{"formula": "pristine tungsten (110) substrate", "case": "C atom (bonded to 3 H and C; one of 3 alike) of intact adsorbed GaEt3, coverage 0.88 per nm²", "xc": "PBEsol ΔSCF on r2SCAN+rVV10 geometries", "remark": "not checked against measurements; at best metastable, as a reacted form is lower", "ΔBE (C 1s, adsorbate-free surface WF added) vs. C bonded to 3 H and C in TEGa gas [eV]": -0.91}
{"formula": "surface obtained from hydroxylated MgO(111) (13.1 bridging OH per nm²) by 9.8 OH-to-Cl substitutions per nm²", "case": "0.92 nm² cell", "xc": "r2SCAN+rVV10", "remark": "a rebuilt layer, which a real surface needn't reach", "E_LUMO − E_vac for the upper half of the slab [eV]": -2.09}